Simulation summary

Formula  Space group  Theory  Plasma frequency [eV]  Rms Fermi velocity [×10⁵ m/s]  Resistivity times mean free path [×10⁻¹⁶ Ω m²]  Lowest plasma frequency [eV]  Highest plasma frequency [eV]  Resistivity times mean free path along best axis [×10⁻¹⁶ Ω m²]
orthorhombic Zr3NiO  Cmcm  DFT-r2SCAN  3.29  3.28  16.0  2.81  3.90  12.4